Compound, Symmetry, Case, Method, Result
Ni7Cu2, P-31m, at 12 GPa, PBEsol+DMFT, max. long-lived d moment (PM state) 0.285 μB; maximum instantaneous local moment of a d shell 1.018 μB; effective mass enhancement 2.068
Ga1 Ni5 P1, No. 123, -1.6% biaxial strain in the (100) plane, HSE12, theoretical band gap E_g 0.0 eV